r²SCAN+U predicts that NaWF6 (C2/m) has a hole effective mass along the b axis of 38 m₀ and a hole effective mass at 8° from the c axis of 38 m₀.

r²SCAN+U predicts that monoclinic CuCo3(PO4)4 (Pm) has a hole effective mass along the b axis of 1.6 m₀, a hole effective mass at 2 degrees from the direction perpendicular to the ab plane of 6.0 m₀ and a hole effective mass mh* at 2° from [100] of 15 m₀.

r²SCAN+rVV10 gives KPHSe3 (C2/m) a hole mass along the a-axis of 0.57 m₀, a hole effective mass along the b axis of 0.62 m₀ and an out-of-plane hole effective mass (⊥ ab) of 5.2 m₀.

r²SCAN+rVV10 predicts that monoclinic C3H9ClOPdS (P21/c) has a hole effective mass along the b axis of 5.9 m₀, a hole effective mass mh* at 2° from [100] of 7.8 m₀ and a hole effective mass at 2 degrees from the direction perpendicular to the ab plane of 19 m₀.

r²SCAN+rVV10 gives C30H28O4S4 (P-1) a hole eff. mass (9° from [011]) of 6.4 m₀ and a hole eff. mass (4° from [01−1]) of 12 m₀.

r²SCAN+rVV10 predicts that CuSO4·5H2O (P-1) has a hole effective mass at 19 degrees from the direction perpendicular to the ab plane of 15 m₀.

r²SCAN predicts that hexagonal BaCaSn (P63mc) has a hole effective mass in the ab plane of 1.2 m₀ and a m*h,∥c of 0.29 m₀.

r²SCAN+U gives monoclinic LiAc2WO6 (P21/c) a hole effective mass along the b axis of 12 m₀, a m* of holes at 14° from the normal to (100) of 15 m₀ and a hole effective mass at 14° from the c axis of 45 m₀.

r²SCAN+rVV10 predicts that tetragonal CuInCl4 (I-4) has a hole effective mass in the ab plane of 13 m₀ and a m*h,∥c of 40 m₀.

r²SCAN+rVV10 predicts that monoclinic C9H6CrO3 (P21/m) has a hole effective mass along the b axis of 26 m₀ and an out-of-plane hole effective mass (⊥ ab) of 33 m₀.

r²SCAN+rVV10 predicts that rhombohedral Y7PdBr12 (R-3) has a hole effective mass in the ab plane of 6.4 m₀ and a m*h,∥c of 2.3 m₀.

r²SCAN gives wittichenite-type Cu3SbS3 a m*h,∥c of 0.97 m₀, a hole mass along the a-axis of 1.4 m₀ and a hole effective mass along the b axis of 4.2 m₀.

r²SCAN gives triclinic KHg2InF8 (P-1) a hole effective mass mh* at 30° from [100] of 2.5 m₀, a hole eff. mass (14° from [011]) of 10 m₀ and a hole eff. mass (16° from [11−1]) of 17 m₀.

r²SCAN gives tetragonal MgInAlS4 (I-4) a hole effective mass in the ab plane of 2.4 m₀ and a m*h,∥c of 3.4 m₀.

r²SCAN+rVV10 gives triclinic C6H12N2O7Te (P-1) a hole effective mass mh* at 21° from [100] of 2.2 m₀, an effective mass of holes at 21° to the b-axis of 6.3 m₀ and a hole effective mass at 9 degrees from the direction perpendicular to the ab plane of 18 m₀.

r²SCAN predicts that orthorhombic TlBaO2Br (Cmcm) has a hole effective mass along the b axis of 2.1 m₀, a m*h,∥c of 2.2 m₀ and a hole mass along the a-axis of 5.9 m₀.

r²SCAN predicts that LiSc2RuO6 (P21/c) has a hole effective mass at 7 degrees from the direction perpendicular to the ab plane of 2.6 m₀, a hole effective mass along the b axis of 2.9 m₀ and a hole effective mass mh* at 7° from [100] of 7.6 m₀.

r²SCAN+U gives orthorhombic Na2MnCl4 (Pbam) a hole mass along the a-axis of 8.4 m₀, a m*h,∥c of 12 m₀ and a hole effective mass along the b axis of 28 m₀.

r²SCAN+rVV10 predicts that monoclinic NdYI6 (C2) has a hole effective mass at 9 degrees from the direction perpendicular to the ab plane of 0.61 m₀, a hole effective mass mh* at 9° from [100] of 2.0 m₀ and a hole effective mass along the b axis of 4.5 m₀.

r²SCAN+rVV10 gives tetragonal Cs3Mg2Br5Cl2 (I4/mmm) a hole effective mass in the ab plane of 3.0 m₀.

r²SCAN gives Pu2Te4O11Cl2 (P-1) a m* of holes at 17° from the normal to (100) of 3.5 m₀, a hole eff. mass (12° from [1−1−1]) of 7.9 m₀ and a hole eff. mass (9° from [01−1]) of 25 m₀.

r²SCAN predicts that rhombohedral Sr3CaRhO6 (R-3c) has a hole effective mass in the ab plane of 3.2 m₀ and a m*h,∥c of 3.0 m₀.

r²SCAN gives AgOsF6 (R-3) a hole effective mass in the ab plane of 4.9 m₀ and a m*h,∥c of 3.5 m₀.

r²SCAN+rVV10 predicts that triclinic C27H26O5S (P1) has a hole mass along the a-axis of 0.97 m₀.